First-principles data

[HSE06] corundum (Al₂O₃), Y_Al center, charge +1, spin 1/2, about C1 symmetry, nucleus: Al with 6 O at 1.84 to 1.96 Å, 1.94 Å from the atom with the most spin: e²qQ/h of ²⁷Al = 3.74 MHz, asymmetry parameter η = 0.60, ∫(ρ↑ − ρ↓) dV over the atom's Voronoi cell = -0.002 electrons, s contribution to the site's PAW-sphere spin magnetisation = -0.002 electrons, p-orbital spin population in the atom's PAW sphere = -0.002 electrons, N_d↑ − N_d↓ in the atom's PAW sphere = 0.001 electrons
[rev-vdW-DF2//r2SCAN+rVV10] otherwise passivated Si(001)-(2×1):H surface, reaction SnCl2(g) → SnCl2* (addition to dangling bonds; the Sn atom bridges the two sites) at the two atoms of one dimer (bare Si and bare Si), cell area 2.36 nm² (remark: not checked against measurements): final-state energy referenced to the separated reactants = -1.25 eV
[r2SCAN on HSE06 geometries] HfZrO4 in Pc, Cu on Hf's site, polar orthorhombic phase, Hf and Zr in alternate (001) planes, charge -2, spin 1/2, about C1 symmetry, nucleus: O with 2 Zr at 2.12 to 2.26 Å and 2 Hf at 2.13 to 2.25 Å, 4.45 Å from the atom with the most spin (remark: in a test radical the isotropic part was over 25% off the all-electron value): isotropic hyperfine interaction with the oxygen-17 nucleus = -2.32 MHz, anisotropic ¹⁷O hyperfine coupling constant b (A∥ = a + 2b) = -1.07 MHz
[HSE06] cubic BAs in F4̄3m, No. 216, Ta_B center (remark: spin-orbit coupling matters here, and is left out; less sure for a partly filled d or f shell): ε(0/+) − E_v = 0.75 eV, E_c − ε(0/+) = 1.08 eV, ε(-/0) − E_v = 1.26 eV, E_c − ε(-/0) = 0.57 eV
[ωB97X-D3(BJ)] an intermediate of the gas-phase silylation Rh(C2H4)2(acac) + SiH4 → Rh(C2H4)2(SiH3) + Hacac, singlet, whose only reacting bonds are the old Rh-O and the new Rh-Si; Hacac: acetylacetone (enol), acac: acetylacetonate: entropy relative to the separated reactants at 298 K and 1 bar = -131.4 J/(mol K), Rh–H distance for the extra bond between the two reactants = 1.54 Å, Rh–H Mayer BO (additional inter-reactant bond) = 0.78, Σq_Hirshfeld (atoms of reactant 1) = 0.18 e
[r2SCAN] cubic Sc₂O₃ in Ia3̄, No. 206, N_O–Hᵢ complex, charge 0, C1 symmetry, atom: the defect's N, with 1 H and 4 Sc as neighbours: single-atom spring constant k_max along the stiffest direction with all other atoms clamped = 47.3 eV/Å², on-site force constant along the intermediate principal axis (all other atoms fixed) = 16.9 eV/Å², on-site IFC (softest axis, other atoms fixed) = 9.72 eV/Å²
[transition-state theory on PBEsol with r2SCAN+rVV10's prefactor] a single Rh adatom on Ru(0001) (remark: the same calculation in r2SCAN+rVV10 missed its lab check on barriers): single-path hopping rate in the most favourable direction at 25 °C = 400000 s⁻¹, single-path hopping rate in the most favourable direction at 100 °C = 9.9e+06 s⁻¹, single-path hopping rate in the most favourable direction at 250 °C = 3.9e+08 s⁻¹, single-path hopping rate in the most favourable direction at 400 °C = 2.9e+09 s⁻¹
[PBEsol] Na/Al co-substituted wurtzite ZnO with cation-site fractions of 4.17% Na and 4.17% Al, zero pressure, one Zn₄₄Na₂Al₂O₄₈ SQS, single-domain state (remark: not checked against measurements): piezoelectric coefficient e33 = 1.21 C m⁻², piezoelectric coefficient e31 = -0.61 C m⁻², piezoelectric coefficient e15 = -0.48 C m⁻², e31,f = -1.23 C m⁻²
[detailed balance with unit sticking on optB88-vdW//rev-vdW-DF2] atomic I adsorbed on Si-terminated MnP-type RhSi(011) (axes b < a < c) (remark: the same calculation in rev-vdW-DF2 missed its lab check on binding energies): log10(k_des/s⁻¹) at 200 °C = -12.7, log10(k_des/s⁻¹) at 300 °C = -8.1, log10(k_des/s⁻¹) at 400 °C = -4.8
[B2GP-PLYP-D3(BJ)//ωB97X-D3(BJ)] gas-phase electron-impact dissociative ionization HNSi + e⁻ → Si⁺ + NH + 2e⁻, parent molecule: iminosilylene (remark: not checked against measurements): thermochemical threshold at 0 K = 14.47 eV
[PBE0-D3(BJ)//ωB97X-D3(BJ)] the gas-phase ligand exchange SiBr4 + SiH2Cl2 → SiBr3Cl + SiH2BrCl (remark: not checked against measurements): activation enthalpy at 298 K relative to the separated reactants on the singlet surface = 168.7 kJ mol⁻¹
[ωB97M-V//ωB97X-D3(BJ)] CF₃⁺ + O + 2e⁻ channel in electron ionization of gaseous CF₃O, parent molecule: trifluoromethoxy radical (remark: not checked against measurements): thermochemical threshold at 0 K = 13.20 eV
[ωB97M-V//ωB97X-D3(BJ)] gas-phase dissociative electron attachment e⁻ + Nb(NtBu)F3 → NbF3⁻ + NtBu (remark: not checked against measurements; a ground state's spin is unsure): thermochemical threshold at 0 K = 4.45 eV
[r2SCAN] a-InGaZnO₄ (cooling rate 270 K/ps), Zn atom (bonded to 5 O; 3.82 Å from the defect) at interstitial H (charge -1; as H on metal; nearest metals Zn at 1.7 Å, In at 1.8 Å, Ga at 3.0 Å, Zn at 3.0 Å and Ga at 3.5 Å) (remark: not checked against measurements; a learned potential made the glass; usually not the lowest form at this charge; without the cell's charged background, about 0.2 eV higher per unit of positive charge; with the core hole its sign may differ): ΔE_B(Zn 1s, initial state) with respect to the pristine-film Zn average = -0.36 eV, initial-state chemical shift of the Zn 1s XPS binding energy from the same atom's defect-free value = 0.02 eV
[r2SCAN+rVV10] TiO₂ in its anatase form, (100) film at +1% biaxial strain, space group Imma, the ideal anatase cell's axes (remark: this method missed its lab check; r2SCAN+rVV10 missed a lab check of how strain shifts anatase's soft mode): soft phonon frequency for polarization along a = 257 cm-1, soft-mode frequency along the b axis = 215 cm-1, soft-mode frequency along the c axis = 332 cm-1, fraction of the a-axis ionic permittivity due to the soft mode = 0.79, fraction of the b-axis ionic permittivity due to the soft mode = 0.88, Δε_soft/ε_ion along c = 1
[harmonic transition-state theory on r2SCAN+rVV10//rev-vdW-DF2] MoOCl₄* → MoOCl₃* + Cl* on Mo(110) (remark: the same calculation in rev-vdW-DF2 missed its lab check on barriers; the saddle has no imaginary mode on a rigid slab; it probably has a faster way to split; the saddle is mainly another motion than the bond's breaking): lg(k_fwd/s⁻¹) at 200 °C = 12.3, lg(k_fwd/s⁻¹) at 300 °C = 12.3, lg(k_fwd/s⁻¹) at 400 °C = 12.3, base-10 logarithm of the per-site reverse rate constant in s⁻¹ at 300 °C and unit coverages = 3.0, log10 of the reaction probability per gas-surface collision at 300 °C = 0.0
[r2SCAN] SiC in P6₃mc, No. 186, 4H, compression ∥ [101̄0], uniaxial stress condition: lateral strain ε_lat parallel to [1̄21̄0] at 12% axial shortening = 4.3 %, lateral strain ε_lat parallel to [1̄21̄0] at 14% axial shortening = 5.6 %, lateral strain ε_lat parallel to [1̄21̄0] at 16% axial shortening = 7.4 %, lateral strain ε_lat parallel to [1̄21̄0] at 16.6% axial shortening = 7.9 %, lateral strain ε_lat parallel to [1̄21̄0] at 17.3% axial shortening = 8.8 %, lateral strain ε_lat parallel to [1̄21̄0] at 18% axial shortening = 9.6 %
[PBE0-D3(BJ)/SMD//B3LYP-D4 with 12 explicit outer waters] aqueous equilibrium [Sb(OH)4]⁻ + C6H6O2 ⇌ [Sb(C6H4O2)(OH)2]⁻ + 2 H2O, ligand, in any protonation state: catecholate (remark: not checked against measurements, and ωB97M-V/SMD's mean absolute error on binding constants is 1.8 log units): log K at 25 °C = 9.9
[transition-state theory on r2SCAN+rVV10] Cu(111) (clean surface), reaction HfCp(NMe2)3 → Hf(C5H5)(NMe2)2* + NMe2* (HfCp(NMe2)3 = (cyclopentadienyl)tris(dimethylamido)hafnium) at a full inhibitor layer of 1-octanethiol (bound by OctSH → C8H17S* + ½ H2; 6.1 per nm²), less one molecule per cell,, 1.48 nm² supercell, gas pressure 10 Pa (remark: not checked against measurements; a lower path may exist; a surface atom is drawn up, over an unknown barrier; an inhibitor lifts off the surface, over an unknown barrier; from a constrained structure, not a true saddle; includes a rearrangement of the surface; the final products' energy is unknown; the inhibitors move aside, over an unknown barrier; with estimated vibrations): log10 of the net turnover frequency in s⁻¹ at 150 °C, neglecting competing reactions = -82.3, log10 of the net turnover frequency in s⁻¹ at 250 °C, neglecting competing reactions = -67.6, log10 of the net turnover frequency in s⁻¹ at 350 °C, neglecting competing reactions = -57.6
[r2SCAN+rVV10] −3.0% biaxially strained Si(001)-2×1 with H termination, neutral Pb atom on Si's site, cell area 2.22 nm² (remark: its k-points omit Γ, so the gap may be too wide): highest occupied level of the slab (with Pb in the fourth atomic layer (between the dimer rows), relative to vacuum) = -4.86 eV, lowest unoccupied level of the slab (with Pb in the fourth atomic layer (between the dimer rows), relative to vacuum) = -3.75 eV, highest occupied level of the slab (with Pb in the fourth atomic layer (under a dimer row), relative to vacuum) = -4.87 eV, lowest unoccupied level of the slab (with Pb in the fourth atomic layer (under a dimer row), relative to vacuum) = -3.76 eV
[ωB97M-V//ωB97X-D3(BJ)] gaseous MoH2Cl3⁻, anion of: trichlorodihydridomolybdenum: spin multiplicity of the ground state = 3
[r2SCAN on r2SCAN+rVV10 geometries] amorphous-phase Si₄O₅N₂, reaction Si-O + NH3 → Si-NH2 + H-O of one molecule with one Si-O bond, for cleavage of one 1.67 Å bond chosen for its low transition- and final-state energies, with attack on Si bound to 3 O and 1 N, the leaving O bridging 2 Si at 91° (remark: the same calculation in r2SCAN+rVV10 missed its lab check on reaction energies; a learned potential made the glass; other bonds change too): reaction energy ΔE referenced to the isolated molecule and the bare glass, negative if favorable = -0.38 eV
[r2SCAN] beta-Ga₂O₃ in C2/m, No. 12, Pt_Ga center, Ga site type: 6 × O at mean 2.00 Å, spin polarization 0 μB at q = +1 and 1 μB at q = 0 (remark: from an extrapolated curve; such barriers missed their lab check, and real ones can be far lower): E_b,n (classical, CC diagram, q = +1 before capture) = 0.22 eV, Marcus barrier height for electron trapping at the defect with charge +1 = 0.22 eV
[r2SCAN] amorphous In-Ga mixed oxide with a molar In-to-Ga ratio of 3:1, O atom (bonded to 2 In and 1 Ga; 3.31 Å from the defect) at an O vacancy (charge +2; the missing O was bonded to 1 In and 2 Ga; nearest metals Ga at 2.1 Å, In at 2.3 Å, Ga at 2.8 Å, In at 3.4 Å and Ga at 3.4 Å) (remark: such values missed their lab check; a learned potential made the glass; includes a lasting rearrangement of the glass): ¹⁷O QCC (C_Q) = 4.97 MHz, electric field gradient asymmetry parameter = 0.36